First-principles data

DFT (PBEsol) predicts that the Co vacancy (VCo) in CoSi<sub>2</sub> (space group Fm-3m, #225) (remark: the same calculation in r2SCAN missed its lab check on diffusion in compounds) has an E<sub>mig</sub> of 2.55 eV and an activation energy for diffusion (formation + migration), stoichiometric crystal at 300 °C of 3.27 eV.
RPBE gives H<sub>i</sub> diffusion in Ta (space group Im-3m, #229) (path: the lowest for long-range travel) an E<sub>mig</sub> of 0.18 eV.
RPBE on r²SCAN geometries predicts that Cu migration by the vacancy mechanism in Ru (space group P63/mmc) (on Ru's site, paired with a vacancy of Ru) (remark: not checked against measurements) has an activation energy for migration in three dimensions of 1.95 eV, a highest saddle-point energy for solute jumps, relative to the most stable solute–vacancy pair of 1.18 eV and an E<sub>b</sub>(solute–vacancy), with E<sub>b</sub> > 0 for attraction of 0.23 eV.
DFT (r2SCAN) gives F<sub>i</sub> diffusion in anatase (O<sub>2</sub>Ti) (path: the lowest for long-range travel within one plane, charge +1) (remark: not checked against measurements) an E<sub>mig</sub> of 2.57 eV.
DFT (r2SCAN) gives As migration by the interstitial mechanism in 4H-SiC (space group P63mc) (path: the lowest for long-range travel within one plane, charge +3) (remark: not checked against measurements) an E<sub>mig</sub> of 2.16 eV, a migration volume (positive if pressure raises the barrier) of -10.5 Å³, a slope of migration energy vs. tensile biaxial strain in the (001) plane of 268 meV/%, a lowest (signed) strain coefficient of the migration energy among orientations, under uniaxial tension along [100] of 51 meV/% and a highest change in migration barrier per unit tensile strain over all orientations, uniaxial stress along [100] of 184 meV/%.
optB86b-vdW on r²SCAN geometries predicts that Mo diffusion by exchange with a vacancy in NTa<sub>2</sub> (space group P-31m, #162) (substituting for Ta, as a complex with a vacant Ta site) (remark: not checked against measurements; activation energies built on it missed their lab check) has a migration energy in the (001) plane of 3.56 eV, an upper bound on the barrier to 3D long-range migration, E<sub>m</sub> of 4.32 eV and a highest saddle-point energy for solute jumps, relative to the most stable solute–vacancy pair of 3.37 eV.
hybrid DFT (HSE06) predicts that diffusion of Sn-site Ti via Sn vacancies in rutile O<sub>2</sub>Sn (space group P4<sub>2</sub>/mnm, #136) (path: the lowest for long-range travel along one line, charge -4) (remark: not checked against measurements) has an E<sub>mig</sub> of 3.37 eV, a migration volume (positive if pressure raises the barrier) of 1.7 Å³, a slope of migration energy vs. tensile biaxial strain in the (001) plane of -77 meV/%, a lowest (signed) strain coefficient of the migration energy among orientations, under uniaxial tension along [100] of -91 meV/% and a highest change in migration barrier per unit tensile strain over all orientations, uniaxial stress along [100] of 59 meV/%.
PBEsol on r²SCAN geometries predicts that Ni migration by the vacancy mechanism in TaSi2 (space group P6222) (on Ta's site, paired with a vacancy of Ta) (remark: not checked against measurements; an upper bound; activation energies built on it missed their lab check) has a migration energy along [001] of 5.17 eV, an upper bound on the barrier to 3D long-range migration, E<sub>m</sub> of 5.40 eV and a highest saddle-point energy for solute jumps, relative to the most stable solute–vacancy pair of 3.37 eV.
RPBE on r²SCAN geometries predicts that Li migration by the vacancy mechanism in W (space group Im-3m) (on W's site, paired with a vacancy of W) (remark: not checked against measurements) has an activation energy for migration in three dimensions of 1.65 eV, a highest saddle-point energy for solute jumps, relative to the most stable solute–vacancy pair of 0.52 eV and an E<sub>b</sub>(solute–vacancy), with E<sub>b</sub> > 0 for attraction of -0.01 eV.
DFT (PBEsol) predicts that diffusion of the Si vacancy along the coincidence interface of B20 CoSi(001) with Ti(0001) (6:15 coincidence cell, rotation angle 0°, Ti strained by 3.4% and -0.5%) (remark: the same calculation in r2SCAN missed its lab check; an idealized interface; metastable, as the host can rebuild around the defect; not relaxed in its magnetic state; the interface was relaxed in a higher electronic state) has a migration energy along [010] of 1.71 eV.
DFT (r2SCAN) gives tantalum-on-aluminum-site plus aluminum monovacancy pair in Al<sub>3</sub>Ta (space group I4/mmm, #139) (Al3Ti-type structure) (remark: this method missed its lab check on diffusion in compounds) a migration barrier in the basal plane of 1.54 eV, a sum of defect formation energy and basal-plane migration barrier, stoichiometric crystal at 300 °C of 4.33 eV, an E<sub>m</sub> (⊥ c) from the lowest metastable minimum on the path of 0.70 eV, a c-axis migration barrier of 1.89 eV and a Q∥c (formation plus migration), stoichiometric crystal at 300 °C of 4.68 eV.
RPBE predicts that the La vacancy (VLa) in Al<sub>2</sub>La (space group Fd-3m, #227) (remark: the same calculation in r2SCAN missed its lab check on diffusion in compounds) has an E<sub>mig</sub> of 0.56 eV and an activation energy for diffusion (formation + migration), stoichiometric crystal at 300 °C of 1.81 eV.
DFT (PBEsol) predicts that Sn migration by the vacancy mechanism in rock-salt TiN (space group Fm-3m) (path: the lowest for long-range travel, on Ti's site, paired with a vacancy of Ti) (remark: not checked against measurements) has an E<sub>mig</sub> of 3.98 eV.
hybrid DFT (HSE06) predicts that Cu<sub>i</sub> diffusion in monoclinic HfO<sub>2</sub> (space group P2<sub>1</sub>/c, #14) (path: the lowest for long-range travel within one plane, charge +1) (remark: not checked against measurements) has an E<sub>mig</sub> of 1.89 eV, a migration volume (positive if pressure raises the barrier) of 7.0 Å³, a slope of migration energy vs. tensile biaxial strain in the (001) plane of -126 meV/% and a strain coefficient of the migration energy under uniaxial tension along [100] of -32 meV/%.
DFT (PBEsol) gives the Ru adatom on Al/Ru-terminated CsCl-type RuAl(110) (ideal cut) (remark: the same calculation in r2SCAN missed its lab check on pure metals' adatoms; its lowest form is Ru on Al's site plus Al adatom; uses lower magnetic states in which it wasn't relaxed) a migration energy along [001] of 1.37 eV, an effective diffusion barrier along [001], formation energy plus migration barrier, stoichiometric crystal at 300 °C of 2.61 eV, an E<sub>m</sub> along [001] (from the lowest metastable state on the path) of 0.98 eV, a migration energy E<sub>m</sub> for motion across [001] of 1.37 eV, a ΔE<sub>f</sub> + ΔE<sub>m</sub> for diffusive transport perpendicular to [001], stoichiometric crystal at 300 °C of 2.61 eV and a ΔE<sub>mig</sub> (⊥ [001], relative to lowest metastable state on path) of 0.98 eV.
DFT (PBEsol) predicts that diffusion of Mg-site Al via Mg vacancies in MgO (space group Fm-3m, #225) (path: the lowest for long-range travel, charge -1) (remark: not checked against measurements) has an E<sub>mig</sub> of 2.20 eV.
optB86b-vdW on r²SCAN geometries predicts that W migration by the vacancy mechanism in TiB2 (space group P6/mmm) (on Ti's site, paired with a vacancy of Ti) (remark: not checked against measurements; activation energies built on it missed their lab check) has a migration energy in the (001) plane of 7.60 eV, an upper bound on the barrier to 3D long-range migration, E<sub>m</sub> of 9.95 eV and a highest saddle-point energy for solute jumps, relative to the most stable solute–vacancy pair of 7.60 eV.
hybrid DFT (HSE06) gives diffusion of the interstitial H along the Σ9 (221)[1-10] symmetric tilt grain boundary in diamond-cubic Si (with charge +1) (remark: not checked against measurements; no finite-size charge correction) a migration energy along [1-10] of 0.72 eV, a migration energy along [11-4] of 0.85 eV and a lowest-direction migration energy relative to bulk of 0.22 eV.
DFT (PBEsol) predicts that diffusion of the Al self-interstitial along the metastable form of the Σ5 (310)[001] symmetric tilt grain boundary in θ-CuAl2 (remark: not checked against measurements; metastable, as the host can rebuild around the defect; the defect's lowest form includes an antisite, and might come apart) has a migration energy along [001] of 0.66 eV.
DFT (PBEsol) predicts that the Si vacancy (VSi) in Mo<sub>3</sub>Si (space group Pm-3n, #223) (remark: the same calculation in r2SCAN missed its lab check on diffusion in compounds) has an E<sub>mig</sub> of 4.47 eV, an activation energy for diffusion (formation + migration), stoichiometric crystal at 300 °C of 7.48 eV and a migration barrier relative to the lowest metastable state along the path of 3.59 eV.
DFT (r2SCAN) predicts that F<sub>i</sub> diffusion in body-centered cubic Nb (path: the lowest for long-range travel) (remark: an unconfirmed saddle) has an E<sub>mig</sub> of 0.56 eV.
PBEsol on r²SCAN geometries gives Ge diffusion by exchange with a vacancy in Al<sub>3</sub>Ti (space group I4/mmm, #139) (substituting for Al, as a complex with a vacant Al site) (remark: not checked against measurements; an upper bound; activation energies built on it missed their lab check) a migration energy in the (001) plane of 0.90 eV, an upper bound on the barrier to 3D long-range migration, E<sub>m</sub> of 1.24 eV and a highest saddle-point energy for solute jumps, relative to the most stable solute–vacancy pair of 0.74 eV.
optB86b-vdW on r²SCAN geometries predicts that Si migration by the interstitial mechanism in MoN (space group Pnma) (axes b < c < a) (remark: not checked against measurements; the perfect host can distort, which makes this less sure) has a migration energy along [010] of 1.60 eV, a migration energy in the (100) plane of 1.68 eV, an activation energy for migration in three dimensions of 2.93 eV and an E<sub>sol</sub> of Si at the highest saddle point (μ_Si = E<sub>bulk</sub>) of 7.89 eV.
DFT (r2SCAN) gives diffusion of the Si vacancy along the Σ5 (210)[001] symmetric tilt grain boundary in fluorite NiSi2 (remark: not checked against measurements) a migration energy along [001] of 0.92 eV, a migration energy along [1-20] of 0.92 eV, a lowest-direction migration energy relative to bulk of -0.46 eV and a migration barrier in the easiest direction minus the bulk's, plus the segregation energy of -0.43 eV.
RPBE predicts that the Ca-site vacancy at the Ca/Si-terminated surface of the CrB-type CaSi(001) slab (surface reconstruction not considered) (remark: the same calculation in r2SCAN missed its lab check on pure metals' adatoms; its lowest form is Si vacancy plus Si on Ca's site; this ideal face wouldn't be stable in equilibrium) has a migration energy along [100] of 1.33 eV and an E<sub>m</sub> along [100] (from the lowest metastable state on the path) of 0.80 eV.
RPBE on r²SCAN geometries gives Ta migration by the vacancy mechanism in TaC (space group Fm-3m) (self-diffusion) (remark: not checked against measurements; activation energies built on it missed their lab check) an activation energy for migration in three dimensions of 5.27 eV.
RPBE gives diffusion of the Si self-interstitial along the (101) twin boundary in C54 TiSi2 (with a the shortest axis and c the longest) (remark: not checked against measurements; may depend on the cell's width) a migration energy along [-101] of 0.32 eV, a lowest-direction migration energy relative to bulk of 0.24 eV and a migration barrier in the easiest direction minus the bulk's, plus the segregation energy of 0.51 eV.
DFT (PBEsol) predicts that Ga migration by the interstitial mechanism in theta-Al2O3 (space group C2/m) (path: the lowest for long-range travel along one line, charge +1) (remark: not checked against measurements) has an E<sub>mig</sub> of 0.49 eV.
DFT (r2SCAN) gives Ni<sub>i</sub> diffusion in wurtzite AlN (path: the lowest for long-range travel within one plane, charge 0) (remark: not checked against measurements) an E<sub>mig</sub> of 0.95 eV, a migration volume (positive if pressure raises the barrier) of 1.1 Å³, a slope of migration energy vs. tensile biaxial strain in the (001) plane of -2 meV/%, a lowest (signed) strain coefficient of the migration energy among orientations, under uniaxial tension along [100] of -26 meV/% and a highest change in migration barrier per unit tensile strain over all orientations, uniaxial stress along [100] of 17 meV/%.
RPBE on r²SCAN geometries gives Zr vacancy migration in B<sub>2</sub>Zr (space group P6/mmm, #191) (diffusion of a constituent element) (remark: not checked against measurements; activation energies built on it missed their lab check) a migration energy in the (001) plane of 5.93 eV and an upper bound on the barrier to 3D long-range migration, E<sub>m</sub> of 7.93 eV.
DFT (PBEsol) gives the Y vacancy (VY) in Al<sub>2</sub>Y (space group Fd-3m, #227) (remark: the same calculation in r2SCAN missed its lab check on diffusion in compounds) an E<sub>mig</sub> of 0.67 eV and an activation energy for diffusion (formation + migration), stoichiometric crystal at 300 °C of 2.57 eV.
DFT (PBEsol) gives a single Nb adatom on D022-Al<sub>3</sub>Nb(001) with Al termination (unreconstructed surface, lowest-energy termination) (remark: the same calculation in r2SCAN missed its lab check on pure metals' adatoms; its lowest form is Nb on Al's site plus Al adatom; this ideal face wouldn't be stable in equilibrium) an energy barrier to migration of 2.58 eV, an activation energy for diffusion (formation + migration), stoichiometric crystal at 300 °C of 3.81 eV and a saddle-point energy relative to the unreconstructed defect of 1.02 eV.